Calculated properties

HSE06 ΔSCF run on Al0.25Ga0.75N(0001) with an overlayer of Al2O3, O atom (bonded to 3 Al at 1.83 to 1.90 Å; 2.5 Å from the defect's centre; 1.3 Å into the amorphous Al2O3 from the interface at the N face (000-1) of Al0.25Ga0.75N) at an O vacancy (charge 0; 3.2 Å into the amorphous Al2O3 from the interface at the N face (000-1) of Al0.25Ga0.75N) in a stack (remark: atoms' shifts narrowly missed their lab check; one small model of the interface; the glass has partly ordered) finished: core-level O 1s binding-energy shift (relative to the mean line inside the amorphous Al2O3 without the defect) = 0.25 eV
HSE06 ΔSCF on r2SCAN geometries run on amorphous In-Ga-Zn oxide (In:Ga:Zn = 3:2:1), O atom (of a hydroxyl; neighbours Zn at 2.06 Å (which has 5 O), Ga at 2.11 Å (5 O), In at 2.49 Å (6 O); H at 0.970 Å; 0.97 Å from the defect) at interstitial H (charge -1; as a hydroxyl; nearest metals Zn at 2.5 Å, Ga at 2.5 Å, In at 2.7 Å, In at 2.8 Å and Ga at 3.0 Å) (remark: a learned potential made the glass; metals trap two of the electrons, and in HSE06 such forms are almost never as stable as charge +1; without the cell's charged background, about 0.2 eV higher per unit of positive charge) finished: core-level O 1s binding-energy shift (relative to its element's mean in the defect-free film) = 0.60 eV
LAK ΔSCF on r2SCAN geometries run on melt-quenched amorphous InGaZnO4 (quench rate 270 K/ps), O atom (neighbours Zn at 1.96 Å (which has 2 O), Zn at 1.97 Å (4 O), In at 2.16 Å (6 O), In at 2.23 Å (5 O); 3.18 Å from the defect) at interstitial H (charge -1; as H on metal; nearest metals Zn at 1.6 Å, Ga at 2.4 Å, Ga at 2.6 Å, Zn at 3.3 Å and Zn at 3.4 Å) (remark: not checked against measurements; a learned potential made the glass; usually not the lowest form at this charge; includes a lasting rearrangement of the glass; without the cell's charged background, about 0.2 eV higher per unit of positive charge) finished: core-level O 1s binding-energy shift (relative to its element's mean in the defect-free film) = 0.13 eV
PBEsol ΔSCF on r2SCAN+rVV10 geometries run on H_fcc/Ru(0001) at θ_H = 1, O atom (bonded to Ru; one of 2 alike) of intact adsorbed RuO4, surface concentration Γ = 0.99 nm⁻² (remark: not checked against measurements; at best metastable, as a reacted form is lower; a charge-transfer final state, so the main line may lie higher) finished: core-level O 1s binding-energy shift (relative to O bonded to Ru in gaseous RuO4, after adding the adsorbate-free surface's work function) = -4.89 eV
PBEsol ΔSCF on r2SCAN geometries run on quartz (O2Si) (P3221), Si-site Hg, charge -2, atom: O with 1 Si at 1.57 Å and 1 Hg at 2.13 Å, 2.1 Å from the defect (remark: such values missed their lab check) finished: core-level O 1s binding-energy shift (relative to the perfect crystal) = -3.95 eV
HSE06 ΔSCF on r2SCAN geometries run on amorphous oxide with a metal composition of In:Ga:Zn = 1:3:6, O atom (neighbours Zn at 1.86 Å (which has 3 O), Ga at 1.90 Å (4 O), Zn at 1.99 Å (4 O), Zn at 2.07 Å (3 O); 2.73 Å from the defect) at an O vacancy holding one H (charge +1; as H on metal; the missing O was bonded to 1 Ga and 2 Zn; nearest metals Ga at 1.8 Å, Zn at 1.9 Å, Zn at 2.3 Å, Zn at 2.6 Å and Ga at 3.3 Å) (remark: not checked against measurements; a learned potential made the glass; without the cell's charged background, about 0.2 eV higher per unit of positive charge) finished: core-level O 1s binding-energy shift (relative to its element's mean in the defect-free film) = 0.91 eV
HSE06 ΔSCF on r2SCAN+rVV10 geometries run on hydroxylated α-Al2O3(0001), with 15.3 bridging OH per nm², O atom (in a molecule with no bond to the surface; bonded to H and C; accepting an H bond from O, donating an H bond to O) of intact adsorbed acetylacetone (enol), coverage 0.73 per nm² (remark: not checked against measurements) finished: core-level O 1s binding-energy shift (relative to O bonded to H and C in gaseous Hacac) = -0.69 eV
LAK ΔSCF on r2SCAN geometries run on amorphous oxide with a metal composition of In:Ga:Zn = 2:1:2, O atom (of those within 4 Å) whose 1s level changes most at an O vacancy holding one H (charge -1; with two electrons trapped on metals) (remark: not checked against measurements; a learned potential made the glass; without the cell's charged background, about 0.2 eV higher per unit of positive charge; most sites may ionize in a larger cell; some sites aren't minima in HSE06; some sites include a lasting rearrangement of the glass; most sites are probably less stable than at charge +1) finished: core-level O 1s binding-energy shift (relative to its element's mean in the defect-free film, mean over 10 sites) = -0.21 eV, core-level O 1s binding-energy shift (relative to its element's mean in the defect-free film, lowest of 10 sites) = -0.94 eV, core-level O 1s binding-energy shift (relative to its element's mean in the defect-free film, highest of 10 sites) = 0.61 eV